DFT-PBEsol predicts that orthorhombic potassium hafnium fluoride (KHfF5) (Immm) has a bulk modulus B of 31 GPa. PET-OMAD-S+D3(BJ) (machine-learned potential) gives Cs2PbClBr5 (I4mm) a bulk modulus B of 17 GPa.